Computed values

* K<sub>2</sub>Mg<sub>3</sub>SiAs<sub>4</sub> (space group C222): r2SCAN+rVV10 bulk modulus 28 GPa
* YCo<sub>10</sub>Al<sub>2</sub> (space group Immm): DFT (r2SCAN) bulk modulus 159 GPa
* MnOCl (space group P21/m): r2SCAN+rVV10 bulk modulus 41 GPa
* BeAlAsTe (space group P3m1): r2SCAN+rVV10 bulk modulus 68 GPa